Calculated properties

| Compound | Symmetry | Case | Theory | Remark | Result |
|---|---|---|---|---|---|
| monoclinic HfO₂ | P2₁/c, no. 14 | complex formed by a substitutional Al impurity at the Hf site and a substitutional Al impurity at the Hf site, most favourable atomic arrangement for each defect charge | HSE06 | not checked against measurements | trace of the relaxation volume tensor for q = -2, EF at the VBM -5.9 Å³; relaxation volume ΔV_rel of the -2 charge state, Fermi energy at the conduction band edge -6.0 Å³; dΔE_f/dε for (001) in-plane biaxial strain (positive in tension), q = -2, εF = 0 at the VBM 221 meV/%; strain derivative of the defect formation energy under uniaxial tension along [100], charge state -2, Fermi level at the VBM -19 meV/% |
| monoclinic Ga₂O₃ | - | complex formed by a substitutional Zn impurity at the Ga site and H in an interstitial position, most favourable atomic arrangement for each defect charge | DD-r2SCAN | not checked against measurements | relaxation volume in charge state 0 4.8 Å³; rate of change of formation energy with (001) in-plane biaxial tensile strain at charge 0 -51 meV/%; slope of defect formation energy vs. axial tensile strain, uniaxial stress in the [100] direction, q = 0 -18 meV/% |